Computed values

V₂C (space group P3̄m1) by r2SCAN => percent change of axes for 1 percent of volume (a) 0.33, percent change of axes for 1 percent of volume (c) 0.35
hexagonal BaVS₃ (space group P6₃/mmc) by r2SCAN => percent change of axes for 1 percent of volume (a) 0.37, percent change of axes for 1 percent of volume (c) 0.26
Cs₂CuBr₄ (space group Pnma) by r2SCAN+rVV10 => percent change of axes for 1 percent of volume (a) 0.33, percent change of axes for 1 percent of volume (b) 0.36, percent change of axes for 1 percent of volume (c) 0.31
Ba₃Si₆O₁₂N₂ (space group P3̄) by r2SCAN => percent change of axes for 1 percent of volume (a) 0.25, percent change of axes for 1 percent of volume (c) 0.50
BiGaWO₆ (space group P3̄1c) by r2SCAN => percent change of axes for 1 percent of volume (a) 0.21, percent change of axes for 1 percent of volume (c) 0.59
2H-WTe₂ by r2SCAN+rVV10 => percent change of axes for 1 percent of volume (a) 0.15, percent change of axes for 1 percent of volume (c) 0.70
rutile IrO₂ by r2SCAN => percent change of axes for 1 percent of volume (a) 0.41, percent change of axes for 1 percent of volume (c) 0.17
Hg4TeSe2S (space group I-42m) by r2SCAN+rVV10 => percent change of axes for 1 percent of volume (a) 0.33, percent change of axes for 1 percent of volume (c) 0.33